Computed values

Formula; Space group; System; Method; N(E) within ~0.4 eV of EF [states/eV per atom]
Pd3Sn2S2; I213, #199; Sn_i^0 defect, 28 atoms per supercell; WC; 0.356